Simulation summary

r2SCAN meta-GGA run on Ni2In3 (P-3m1), at 8 GPa finished: electronic DOS in a window of about ±0.2 eV centered on the Fermi energy = 0.290 states/eV per atom
GFN1-xTB (tight binding) run on monoclinic AlGa3N4 (Cm), uniaxial strain ε = +1.5% along [001] finished: volume = 12.9 Å^3/atom
DFT (PBE) run on hexagonal Li3Sb (P63/mmc) finished: G_VRH = 24.07 GPa, VRH-averaged elastic modulus E = 56.51 GPa, elastic tensor component C11 = 73.73 GPa, elastic tensor component C12 = 15.73 GPa, elastic tensor component C13 = 2.10 GPa
r2SCAN meta-GGA run on tetragonal HfO6Pb2Sn (I4mm), lattice fixed to that of Pb2HfTiO6 finished: effective mass of electrons = 0.32 mₑ
DFT (PBE) run on monoclinic Cu9MnP4Sr (C2/m) finished: unit-cell parameter a = 23.36 Å, b-axis lattice constant = 3.855 Å, lattice parameter c = 9.622 Å, lattice parameter β (conventional cell) = 95.00 degrees
r2SCAN meta-GGA run on ferroelectric lithium metatantalate (R3c), +0.75% isotropic strain within the (0001) plane finished: calculated E_g = 4.20 eV; vs measured: unstrained LiTaO3 (R3c): band gap 4.7 eV
HSE06@PBE run on monoclinic O8Si3W (C2), uniaxial strain ε = -2% along [001] finished: calculated E_g = 2.67 eV
DFT (PBE) run on cubic Pd3Ru (Pm-3m) (remark: doubtful) finished: electronic DOS in a window of about ±0.2 eV centered on the Fermi energy = 1.621 states/eV per atom, ⟨v_F⟩ = 2.960 10⁵ m/s